First-principles data

compound & space group & case & method & remark & substitution energy [eV] \\
\hline
In₇P₅As₂ & I4̄m2, No. 119 & point defect Ga_In (site 2 of 4), 1 in 14 & vdW-DF2 & doubtful: it includes the strain energy of another functional's geometry & -0.19 \\
MnFeSn₄ & I422, No. 97 & point defect Cd_Mn, 1 in 4 & DFT-r2SCAN & - & 1.09 \\
Cu2FeSiSe4 & Fmm2 & Sb substituting for Si, 1 in 4 & DFT-PBEsol & - & 1.13 \\
LaPtGeSi & P2₁/m, No. 11 & point defect Al_Ge, 1 in 8 & DFT-r2SCAN & - & 0.21 \\
La₆Ir₂PtNi & R3, No. 146 & point defect Cu_Pt, 1 in 4 & r2SCAN+SOC & doubtful: it includes the strain energy of another functional's geometry & 2.27 \\
SnZrCl₆ & R3̄, No. 148 & point defect Sb_Sn, 1 in 4 & DFT (LDA) & doubtful: it includes the strain energy of another functional's geometry & 1.81 \\
Na2ZrSe3 & C2/m & Ca substituting for Na (site 1 of 3), 1 in 12 & SOGGA & doubtful: it includes the strain energy of another functional's geometry & -1.27 \\
KLi₂LuSb₂ & P3̄m1, No. 164 & point defect Mg_Li, 1 in 18 & DFT (LDA) & doubtful: it includes the strain energy of another functional's geometry & 1.00 \\
LaFAt₂ & R3m, No. 160 & point defect S_At (site 1 of 2), 1 in 14 & SOGGA & doubtful: it includes the strain energy of another functional's geometry & 1.21 \\
TaFeRhZn & F4̄3m, No. 216 & point defect W_Ta, 1 in 8 & DFT-r2SCAN & - & 1.49 \\
YBO₂Se & Cmc2₁, No. 36 & point defect S_O (next to 2 B), 1 in 12 & DFT-PBEsol & - & 3.98 \\
Al4Zr2C5 & R-3m & Au substituting for Al (site 1 of 2), 1 in 12 & DFT-HSE06 & doubtful: it includes the strain energy of another functional's geometry & 5.96 \\